When N on O's site next to Sn on Si's site in alpha-quartz SiO2 (space group P3221) (charge 0, spin 1/2, about C1 symmetry, nucleus: O with 2 Si at 1.61 to 1.62 Å, 2.65 Å from the atom with the most spin) is calculated with DFT-HSE06, the isotropic part of the ¹⁷O hyperfine tensor is -4.05 MHz, the anisotropic part b of the ¹⁷O hyperfine interaction (A∥ = a_iso + 2b) is -7.45 MHz, the ¹⁷O quadrupole coupling constant is -5.22 MHz, the electric field gradient asymmetry parameter is 0.36, the Voronoi spin population of the atom is 0.039 electrons and the PAW-sphere s spin population of the atom is 0.001 electrons. We ran DFT-HSE06 on a Si–vacancy defect pair (Si_Al–V_Al) in sapphire (alumina) (charge -1, spin 1/2, about C1 symmetry, nucleus: O with 4 Al at 1.86 to 2.01 Å, 2.5 Å from the atom with the most spin) and found that its isotropic part of the ¹⁷O hyperfine tensor is -15.7 MHz, its anisotropic part b of the ¹⁷O hyperfine interaction (A∥ = a_iso + 2b) is -17.8 MHz, its ¹⁷O quadrupole coupling constant is -1.27 MHz, its electric field gradient asymmetry parameter is 0.75, its Voronoi spin population of the atom is 0.099 electrons and its PAW-sphere s spin population of the atom is 0.003 electrons. We ran PBEsol on HSE06 geometries on an interstitial Cu atom (Cu_i) in monoclinic hafnium oxide (charge 0, spin 1/2, about C1 symmetry, nucleus: O with 4 Hf at 2.12 to 2.30 Å, 2.86 Å from the atom with the most spin) (remark: this charge is never the stable one) and found that its isotropic part of the ¹⁷O hyperfine tensor is -8.81 MHz, its anisotropic part b of the ¹⁷O hyperfine interaction (A∥ = a_iso + 2b) is -6.95 MHz, its ¹⁷O quadrupole coupling constant is -0.39 MHz and its Voronoi spin population of the atom is 0.061 electrons. When a Fe-for-Ga substitution (Fe_Ga) in IGZO (space group P2/m, #10) (Ga and Zn ordered in rows, charge +1, spin 2, about Cs symmetry, nucleus: O with 1 Fe at 1.89 Å, 1 Ga at 1.92 Å and 1 Zn at 2.02 Å, 1.89 Å from the atom with the most spin, mean of 2 alike) is calculated with DFT-HSE06, the isotropic part of the ¹⁷O hyperfine tensor is -13.3 MHz, the anisotropic part b of the ¹⁷O hyperfine interaction (A∥ = a_iso + 2b) is -1.67 MHz, the ¹⁷O quadrupole coupling constant is 5.08 MHz, the electric field gradient asymmetry parameter is 0.49, the Voronoi spin population of the atom is 0.129 electrons and the PAW-sphere s spin population of the atom is 0.006 electrons. We ran PBEsol on HSE06 geometries on interstitial O (O_i) in zinc oxide (charge +1, spin 1/2, about C1 symmetry, nucleus: O with 4 Zn at 1.93 to 1.99 Å, 2.7 Å from the atom with the most spin) and found that its isotropic part of the ¹⁷O hyperfine tensor is -3.26 MHz, its anisotropic part b of the ¹⁷O hyperfine interaction (A∥ = a_iso + 2b) is -4.02 MHz, its ¹⁷O quadrupole coupling constant is -1.11 MHz and its Voronoi spin population of the atom is 0.023 electrons. We ran DFT-HSE06 on a P–H defect pair (P_Si–H_i) in sinoite (disilicon dinitride oxide) (charge +1, spin 1/2, about C1 symmetry, nucleus: O with 2 Si at 1.62 Å, 2.44 Å from the atom with the most spin) (remark: this charge is never the stable one) and found that its isotropic part of the ¹⁷O hyperfine tensor is -16.0 MHz, its anisotropic part b of the ¹⁷O hyperfine interaction (A∥ = a_iso + 2b) is -3.64 MHz, its ¹⁷O quadrupole coupling constant is -5.33 MHz, its electric field gradient asymmetry parameter is 0.05, its Voronoi spin population of the atom is 0.020 electrons and its PAW-sphere s spin population of the atom is 0.002 electrons. When an O–vacancy defect pair (O_N–V_Ga) in gallium nitride (charge 0, spin 1, about Cs symmetry, nucleus: O with 3 Ga at 1.90 to 1.91 Å, part of the defect, 3.61 Å from the atom with the most spin) is calculated with DD-PBE0 on HSE06 geometries (remark: the ground state is unsure), the isotropic part of the ¹⁷O hyperfine tensor is 0.71 MHz, the anisotropic part b of the ¹⁷O hyperfine interaction (A∥ = a_iso + 2b) is -0.26 MHz, the ¹⁷O quadrupole coupling constant is 5.76 MHz and the Voronoi spin population of the atom is 0.002 electrons. We ran DFT-HSE06 on a Fe-for-Zr substitution (Fe_Zr) in m-zirconia (charge +2, spin 3, about C1 symmetry, nucleus: O with 1 Fe at 2.06 Å and 3 Zr at 2.12 to 2.24 Å, 2.06 Å from the atom with the most spin) and found that its isotropic part of the ¹⁷O hyperfine tensor is -11.4 MHz, its anisotropic part b of the ¹⁷O hyperfine interaction (A∥ = a_iso + 2b) is -2.85 MHz, its ¹⁷O quadrupole coupling constant is -1.88 MHz, its electric field gradient asymmetry parameter is 0.27, its Voronoi spin population of the atom is 0.118 electrons and its PAW-sphere s spin population of the atom is 0.009 electrons. We ran DD-PBE0 on HSE06 geometries on a Fe-for-Ti substitution (Fe_Ti) in anatase titanium dioxide (space group I4_1/amd, #141) (charge -1, spin 5/2, about D2d symmetry, nucleus: O with 2 Ti at 1.88 to 1.95 Å and 1 Fe at 1.98 Å, 1.98 Å from the atom with the most spin, mean of 4 alike) and found that its isotropic part of the ¹⁷O hyperfine tensor is -13.8 MHz, its anisotropic part b of the ¹⁷O hyperfine interaction (A∥ = a_iso + 2b) is -2.02 MHz, its ¹⁷O quadrupole coupling constant is -1.47 MHz and its Voronoi spin population of the atom is 0.100 electrons. When an Al-for-La substitution (Al_La) in A-type lanthanum oxide (charge +1, spin 1/2, about Cs symmetry, nucleus: O with 1 Al at 1.80 Å and 3 La at 2.53 to 2.72 Å, 3.01 Å from the atom with the most spin, mean of 2 alike) is calculated with PBEsol on HSE06 geometries, the isotropic part of the ¹⁷O hyperfine tensor is -3.23 MHz, the anisotropic part b of the ¹⁷O hyperfine interaction (A∥ = a_iso + 2b) is -10.1 MHz, the ¹⁷O quadrupole coupling constant is -1.23 MHz and the Voronoi spin population of the atom is 0.066 electrons. When a vacancy–H defect pair (V_Hf–H_i) in hafnon (hafnium silicate) (charge 0, spin 1/2, about C1 symmetry, nucleus: O with 1 Si at 1.61 Å and 2 Hf at 2.13 to 2.27 Å, 2.73 Å from the atom with the most spin) is calculated with DD-PBE0 on HSE06 geometries (remark: this charge is never the stable one), the isotropic part of the ¹⁷O hyperfine tensor is -1.86 MHz, the anisotropic part b of the ¹⁷O hyperfine interaction (A∥ = a_iso + 2b) is -4.73 MHz and the Voronoi spin population of the atom is 0.024 electrons. When a Cu-for-In substitution (Cu_In) in bixbyite indium oxide (space group Ia-3, #206) (charge -1, spin 1/2, on the In site with 6 O at a mean 2.19 Å, about C2 symmetry, nucleus: O with 1 Cu at 1.99 Å and 3 In at 2.18 to 2.21 Å, 1.99 Å from the atom with the most spin, mean of 2 alike) is calculated with DFT-HSE06, the isotropic part of the ¹⁷O hyperfine tensor is -44.8 MHz, the anisotropic part b of the ¹⁷O hyperfine interaction (A∥ = a_iso + 2b) is -11.8 MHz, the ¹⁷O quadrupole coupling constant is 1.70 MHz, the electric field gradient asymmetry parameter is 0.41, the Voronoi spin population of the atom is 0.066 electrons and the PAW-sphere s spin population of the atom is 0.005 electrons. We ran DD-PBE0 on HSE06 geometries on a P-for-O substitution (P_O) in magnesium oxide (charge +2, spin 1/2, about C2 symmetry, nucleus: O with 6 Mg at 2.08 to 2.14 Å, 3.22 Å from the atom with the most spin, mean of 2 alike) (remark: this charge is never the stable one) and found that its isotropic part of the ¹⁷O hyperfine tensor is -6.41 MHz, its anisotropic part b of the ¹⁷O hyperfine interaction (A∥ = a_iso + 2b) is -3.20 MHz, its ¹⁷O quadrupole coupling constant is 0.62 MHz and its Voronoi spin population of the atom is 0.018 electrons. When a Ga vacancy (V_Ga) in beta-gallium oxide (space group C2/m, #12) (charge +2, spin 3/2, on the Ga site with 4 O at a mean 1.84 Å, about C1 symmetry, nucleus: O with 2 Ga at 1.98 to 2.00 Å, with the most spin) is calculated with r²SCAN on HSE06 geometries (remark: a lower, rearranged state exists; the state is in doubt; the ground state is unsure; in a test radical the isotropic part was over 25% off the all-electron value), the isotropic part of the ¹⁷O hyperfine tensor is -33.7 MHz and the anisotropic part b of the ¹⁷O hyperfine interaction (A∥ = a_iso + 2b) is -44.3 MHz. We ran r²SCAN on HSE06 geometries on a N-for-O substitution (N_O) in rutile germanium dioxide (space group P4_2/mnm, #136) (charge +2, spin 1/2, about C1 symmetry, nucleus: O with 3 Ge at 1.86 to 1.90 Å, 2.49 Å from the atom with the most spin) (remark: this charge is never the stable one; in a test radical the isotropic part was over 25% off the all-electron value) and found that its isotropic part of the ¹⁷O hyperfine tensor is -2.09 MHz and its anisotropic part b of the ¹⁷O hyperfine interaction (A∥ = a_iso + 2b) is -2.95 MHz.